Calculated properties

formula & system & method & remark & formation enthalpy [eV] \\
\hline
Bi$_4$Sb$_2$SeTe$_8$ & neutral antisite selenium on the antimony sublattice (SeSb) in a sheet, 30-atom host supercell, chemical potentials taken from the elemental phases & PBEsol & doubtful & 1.10 \\